Computed values

We ran HSE06+D3(BJ) on an S vacancy near the interface of amorphous SiO2 on monolayer MoS2 (1.5 Å into the monolayer MoS2 from interface 1, at a site bonded to 3 Mo) (remark: one site in one model; one charge is only metastable; this method missed its lab check) and found that its energy separation from the monolayer MoS2 VBM up to the (+1/0) transition level is -0.06 eV, its (+1/0) defect level below E_C of 1L MoS2 is 2.18 eV, its (+1/0) charge transition level above the a-SiO2 VBM is 2.64 eV and its depth of the (+1/0) defect level below the conduction band edge of amorphous SiO2 is 4.83 eV.